[r2SCAN+rVV10] Si32C16O48H32 supercell representing OSG (SiCOH) with one CH2 bridge per three oxygen bridges, reaction Si-C + HBr → Si-Br + H-C of one molecule with one Si-C bond, at one 1.87 Å bond picked for a low transition state, with the attacked Si bonded to 2 O and 2 C, and the leaving C to 2 H and 2 Si at angles of 109°, 110° and 111° to the bond, at the transition state (remark: the glass is a bond-switching model; the highest of 2 saddles): Si–C distance (attacked atom to leaving atom) = 2.68 Å, internuclear distance r between the attacked silicon and the bromine of the attacking molecule = 3.20 Å, Br(molecule)–H(transferred) distance = 2.90 Å, C(leaving)–H(transferred) distance = 1.12 Å